| formula | system | theory | remark | highest-frequency Γ mode without LO–TO splitting [cm-1] |
|---|---|---|---|---|
| TaS2 | sheet, +2.4% biaxial strain in its plane | DFT-r2SCAN | without LO-TO splitting | 391 |